Computed values

According to DFT-r2SCAN, CsKLiGaF6 in P4/nmm has a mean atomic volume of 14.4 Å3/atom.